Crystal & Space group & Functional & Mass per unit volume [g/cm3] & ⟨d$_{NN}$⟩ [Å] & a [Å] & c-axis length [Å] & Average distance from the O site to its 6 nearest neighbors [Å] \\
\hline
Ca2O & R-3m & PBE+D3(BJ) & 2.545 & 2.448 & 3.511 & 17.63 & 2.448 \\